At the DFT-r2SCAN level, the (101) surface of KMoN2 (I-42d) shows a specific surface energy of 0.54 J/m^2. At the DFT-r2SCAN level, orthorhombic Cs2LiVO4 (Cmc2_1) shows a density of 4.25 g/cm³, an E_compound − E_competing phases of -28 meV/atom and an atomization energy per atom of 4.81 eV atom⁻¹. According to DFT-HSE06, orthorhombic CsAuTe (Pmma) has a calculated lowest direct bandgap of 1.77 eV and a calculated band gap with SOC of 1.65 eV. At the r²SCAN, harmonic level, InB3O6 (C2) shows a r2SCAN wavenumber of the lowest Γ-point optical phonon (negative when imaginary) of 138 cm^-1, a r2SCAN wavenumber of the highest optical mode at Γ excluding the non-analytical term of 1527 cm^-1, a lowest phonon frequency at cell-doubling wave vectors from r2SCAN (negative values denote imaginary modes) of 15 cm^-1, a r²SCAN minimum phonon frequency (negative if imaginary, otherwise set to 0) of 0 cm^-1, a r²SCAN maximum phonon frequency ω_max of 1576 cm^-1 and a first moment of the normalized r2SCAN phonon density of states of 622 cm^-1. At the optB86b-vdW level, ThNF (R-3m) shows a density of 9.38 g/cm³ and an E_compound − E_competing phases of -110 meV/atom. At the DFT-r2SCAN level, the (111) face of tetragonal TiCoNi2 (P4/mmm) (slab: large) shows a r²SCAN adsorption energy of O of -1.376 eV. According to rev-vdW-DF2, orthorhombic ZrGeTe4 (Cmc2_1) has a formation energy from the elements of -0.52 eV atom⁻¹. At the DFT-r2SCAN level, tetragonal Ta5Ga2Si (I4/mcm) shows a mean atomic volume of 16.3 Å³/atom. According to DFT-HSE06, Ba2BiInS5 (Cmc21) has a calculated electronic band gap of 2.30 eV. In the lab, it shows a band gap of 1.55 eV. According to DFT-r2SCAN, the (11-22) face of hexagonal La5CuPb3 (P6_3/mcm) has a specific surface energy of 0.82 J/m^2. At the DFT-r2SCAN level, an interstitial He atom in orthorhombic Cu5Ge2 (Cmcm) (remark: with one Cu atom pushed out of its site) shows a relaxation volume of one He interstitial of 13.9 Å3. At the DFT-HSE06 level, K2ZnF4 (I4/mmm) shows a calculated electronic band gap of 6.83 eV. According to DFT-r2SCAN, rhombohedral Zn7Pd(O2)8 (R-3) has an elastic shear modulus of 68 GPa and a Young's modulus E of 178 GPa. At the r²SCAN+rVV10 level, the (21-31) face of AlB2-type yttrium diboride shows a work function Φ of 3.00 eV. According to r²SCAN+rVV10, In31TiTe16S32 (P1) has a magnetization M of 0.00 μB/atom. According to band alignment in G0W0 (on r²SCAN's bands), the (011) face of orthorhombic SrPbGeO4 (P2_12_12_1) (remark: about 0.7 eV more on a face of like energy) has a G0W0 ionization potential of the most stable surface of 7.17 eV and a G0W0 electron affinity of 1.68 eV. According to DFT-r2SCAN, BaMg2Au3 (P6/mmm) has a mean atomic volume of 23.0 Å³/atom. According to DFT-r2SCAN, monoclinic Pt11CuGe24 (P2/m) has a calculated electronic band gap of 0.00 eV. According to DFT-r2SCAN, the (10-10) face of D019 Mn3Ga has a r²SCAN adsorption energy of H of -0.46 eV, a r²SCAN adsorption energy of O of -1.40 eV and a hydrogen adsorption energy minus oxygen adsorption energy with the r2SCAN meta-GGA functional of 0.93 eV. At the DFT-r2SCAN level, orthorhombic Th2AuZn3 (Fmmm) shows a mean atomic volume of 21.7 Å³/atom. According to DFT-r2SCAN, hexagonal Hf3GeC2 (P6_3/mmc) (face: (0 0 1)) has a minimum surface energy among terminations of the (001) plane of 1.82 J/m^2 and a Φ_(001) (most stable termination) of 5.11 eV. At the DFT-r2SCAN level, tetragonal CaCo2As2 (I4/mmm) shows a density of 6.31 g/cm³, an E_compound − E_competing phases of 1 meV/atom, an atomization energy per atom of 4.05 eV atom⁻¹ and a total density of states (TDOS) at EF of 0.43 per eV per atom. According to DFT-r2SCAN, tetragonal LiHgAsO4 (I-4) has a density of 5.59 g/cm³, an E_compound − E_competing phases of 39 meV/atom and an atomization energy per atom of 3.67 eV atom⁻¹. According to DFT-r2SCAN, the (4-1-32) surface of AgAsS2 (R-3) has a specific surface energy of 0.26 J/m^2. At the DFT-r2SCAN level, monoclinic CuMg2Nb2O8 (C2/c) shows a density of 4.95 g/cm³, an E_compound − E_competing phases of 68 meV/atom and an atomization energy per atom of 5.89 eV atom⁻¹. At the DFT-r2SCAN level, the (010) face of orthorhombic TbY2Ni (Pnma) shows a work function Φ of 2.92 eV. According to GW (G0W0@r²SCAN), monoclinic ordered BeGeAs1.5P0.5 (C2) (start: r²SCAN) has a calculated electronic band gap of 1.53 eV. At the DFT-r2SCAN level, the (211) face of tetragonal Hf2Ni2Pd (P4/mbm) (without spin polarization) shows a work function Φ of 4.07 eV. At the DFT-HSE06 level, monoclinic Ga12Si36C36PN11 (Cm) shows a calculated electronic band gap of 3.44 eV. At the DFT-r2SCAN level, orthorhombic strontium pyrotantalate (Cmcm) shows an energy of the self-trapped electron level below the conduction band edge of 0.94 eV, an energy gain on self-trapping of an excess electron of 0.13 eV and a small electron polaron binding energy on a metal or metalloid site of 0.13 eV. According to DFT-r2SCAN, hexagonal CaAgPb (P-6m2) has a formation energy from the elements of -0.47 eV atom⁻¹. At the BEEF-vdW, on RPBE's structures level, the (111) face of β-zirconium monosilicide (slab: large) shows an adsorption energy ΔE_O calculated with the BEEF-vdW functional of -1.68 eV, an OH adsorption energy (BEEF-vdW) of -1.101 eV and a BEEF-vdW adsorption energy difference E_ads(O) − E_ads(OH) of -0.57 eV.